DFT results

## amorphous InGaZnO4 (cooled at 270 K/ps), O atom (bonded to 1 In, 1 Ga and 2 Zn at 1.89 to 2.15 Å), defect-free, quenched sample 7
r2SCAN with semicore states results
remark: such values missed their lab check; a learned potential made the glass
quadrupole coupling C_Q of ¹⁷O: -3.37 MHz